Calculated properties

According to r2SCAN, rhombohedral CaAl2As2O7 (space group R-3c) has a V/N of 14.3 Å³ per atom.